{"compound": "SnSi₃", "space_group": "P-3m1", "method": "SCAN0", "remark": "doubtful", "calculated band gap E_g [eV]": 1.24}